Computed values

r²SCAN+rVV10 run on Ca2Fe2Ge2N in C2/m, (010) slab, 5.9 Å thick layer finished: total magnetic moment per atom = 0.67 μB per atom
HSE06 run on Hf2CSb in R-3m, (11-20) slab, 8.5 Å thick layer (remark: doubtful: it includes the strain energy of another functional's geometry) finished: specific surface energy = 1.78 J/m^2
r2SCAN run on GaAlNSb in Cc, substitutional As on the N site (As_N), 1 out of 8 finished: ΔE_sub = 0.50 eV
HSE06 run on Ga3Al4N7 in Cm, substitutional Zn on the Ga site (Zn_Ga) (site 1 of 3), 1 out of 6 finished: ΔE_sub = 3.20 eV
HSE06 run on K2MgCl2I2 in I4/mmm, substitutional S on the Cl site (S_Cl), 1 out of 10 finished: ΔE_sub = 2.74 eV
MS1 run on Hf2Zr2S3Se5 in Pm, substitutional In on the Zr site (In_Zr) (next to 1 S and 5 Se), 1 out of 4 (remark: doubtful: it includes the strain energy of another functional's geometry) finished: ΔE_sub = 4.21 eV
PET-MAD-S 1.6 (machine-learned potential) run on Ir2Ni3Cu3Al8 in P4mm, substitutional Ag on the Cu site (Ag_Cu) (next to 8 Al, 1 Cu and 5 Ir), 1 out of 6 finished: ΔE_sub = 0.79 eV
LDA run on YCu2Ga2 in Fmmm finished: N(E) within ~0.4 eV of E_F = 0.471 states/eV per atom
PBEsol run on La4AgZn2Al in C2/m finished: volume = 25.8 Å³/atom
r2SCAN run on BaSnNb2O8 in C2/m, (110) slab, 10.0 Å thick layer finished: calculated energy band gap = 4.29 eV
HSE06 run on In2AlF6 in C2/m finished: N(E) within ~0.2 eV of E_F = 0.046 states/eV per atom
HLE17 run on Rb6TeSF2 in Fm-3m finished: hole effective mass m_h* harmonically averaged over directions = 1.711 m_e
B3LYP run on beta-V2O5 in P21/m finished: calculated largest E_g near the Fermi energy = 3.185 eV, calculated ε(lowest unoccupied) − ε(highest occupied) = 3.185 eV; vs observed: V2O5 (Pmmn): band gap = 2.1 eV
r2SCAN run on ZnIn2SiO6 in R-3, substitutional Sn on the Si site (Sn_Si), 1 out of 4 (remark: doubtful) finished: ΔE_sub = 3.69 eV
HSE06 run on Ti2Si2MoC5 in R3m, substitutional Ga on the Si site (Ga_Si) (site 2 of 2), 1 out of 8 (remark: doubtful: it includes the strain energy of another functional's geometry) finished: ΔE_sub = 1.20 eV
HSE06 run on Mg4NbRh5 in P4/mmm, Zr substituting for Nb, 1 in 4 finished: N(E) within ~0.4 eV of E_F = 0.331 states/eV per atom
PBEsol run on Cs2BaThS4 in P2/m, neutral Ba vacancy (V_Ba), supercell of 32 atoms (remark: doubtful: the moment doesn't fit the electron count, so bands are partly filled on this k-mesh) finished: calculated largest E_g near the Fermi energy = 2.119 eV, calculated ε(lowest unoccupied) − ε(highest occupied) = 0.000 eV
HSE06 run on SrZn2Al6 in P4/mmm, substitutional La on the Sr site (La_Sr), 1 out of 4 (remark: doubtful: it includes the strain energy of another functional's geometry) finished: ΔE_sub = -0.78 eV
PET-OMat-S (machine-learned potential) run on SrIr2Si2 in I4/mmm, (100) slab, 12.3 Å thick layer finished: specific surface energy = 1.50 J/m^2
r2SCAN run on K3Pb2Cl8 in P-1 finished: formation energy from the elements = -1.62 eV per atom
r²SCAN+D3(BJ) run on In2SSeTe in Cm, nanosheet, 1L (remark: doubtful) finished: CBM depth below vacuum = 5.01 eV
BLYP run on LaNiGe in P4/nmm, (100) surface, 4.2 Å film finished: work function φ = 1.95 eV
sX-LDA run on RuAsTe in P-1 finished: calculated largest E_g near the Fermi energy = 1.476 eV, calculated ε(lowest unoccupied) − ε(highest occupied) = 1.476 eV
HSE06 run on KRb3Cd2Cl4Br4 in Amm2 finished: formation energy from the elements = -1.65 eV per atom
PET-OMat-S (machine-learned potential) run on NiTa2O6 in P42/mnm, (001) surface, 13.5 Å film finished: specific surface energy = 2.13 J/m^2
PBEsol run on Ag3Cu2 in P4/mmm, substitutional Pd on the Ag site (Pd_Ag) (next to 12 Ag), 1 out of 24 finished: ΔE_sub = -0.21 eV
HISS run on Fr2CrSe2 in Ibam, substitutional In on the Cr site (In_Cr), 1 out of 6 finished: net spin magnetization integrated over the cell = 21 Bohr magnetons, largest on-site spin moment = 3.924 Bohr magnetons
HSE06 run on CdZnS2 in Pna21, (110) slab, 10.3 Å thick layer finished: CBM depth below vacuum = 3.84 eV
PBEsol run on RuCo2Ni3Al6 in P2/m, substitutional In on the Al site (In_Al) (site 2 of 3), doped with 16.7% indium finished: unit cell dimension a = 6.411 Å, lattice parameter b = 2.970 Å, c-axis length = 8.212 Å, doped-site bond distance d_avg, averaged over the 14 nearest neighbours = 2.767 Å, volume change per atom = 4.854 %
HSE06 run on CoNi2Al2, (10-11) slab, thickness t ≈ 9 Å (ordered-cell indices), In substitution at the outermost Al sites (remark: doubtful) finished: spin polarization around the Fermi energy = -15.14 %, largest on-site spin moment = 1.642 Bohr magnetons
PET-OMat-S (machine-learned potential) run on Zr2AsN in P4/mmm finished: wavenumber of the lowest-lying optical phonon at the Brillouin zone centre (negative if imaginary) = -126.4 1/cm
r2SCAN run on Hg5SeTe4 in I-4, (100) slab, 15.3 Å thick layer finished: CBM depth below vacuum = 4.42 eV